DFT results

At the rVV10 level, a 2D form of TeO3 in C2/m, no. 12 (3-layer) shows a cleavage energy of 0.3 J/m².
At the PBEsol level, Br substituting for Se in CaLaSe2 in I41/amd (1 in 16) shows a substitution energy of 1.0 eV.
At the r2SCAN level, the (010) surface of CuAlSeTe in Cc (4.1 Å film) shows a surface energy of 0.3 J/m².
At the N12 level, I substituting for Te in Fr2ZnTe2 in C2/c (1 in 12) (remark: doubtful) shows a substitution energy of 0.5 eV.
According to HSE12s+SOC, the Nb-Cu compound NbCu2 in P6/mmm, no. 191 has a density of states within about 0.2 eV of the Fermi level of 0.225 states/eV per atom and a mean Fermi velocity of 6.262 10⁵ m/s.
At the PBEsol level, the (110) face of Mo-Mn-Al compound MoMn2Al in P4/mmm, no. 123 (film thickness 6.2 Å) (remark: doubtful) shows a mean distance to the nearest neighbour of 2.479 Å, a distance between the film's outermost nuclei of 4.537 Å and a shortest distance between two atoms of 2.422 Å.
According to mBEEF, Hf substituting for Sc in Y5Sc4In4 in P-1 (1 in 8) (remark: doubtful: it includes the strain energy of another functional's geometry) has a substitution energy of 0.5 eV.
At the r2SCAN level, the neutral point defect Mg_Zn in Mg-Au-Zn compound Mg5AuZn2 in Fmmm, no. 69 (32-site supercell) shows a mean outward shift of the defect site's first shell of neighbours of 0.107 Å and a largest shift of a host atom of 0.278 Å.